compound & space group & case & method & remark & ΔE$_{f}$ [eV] \\
\hline
ordered Si$_{0.5}$Ge$_{0.5}$ & Cm & neutral Si vacancy (next to 2 Ge and 2 Si), in the silicon-rich limit, using a cell of 36 atoms & DFT-PBE & doubtful & 2.68 \\
MgLaGa & P31m & neutral La vacancy, 27-atom cell, chemical potentials of the pure elements & PET-OMat-S (machine-learned potential) & - & 2.70 \\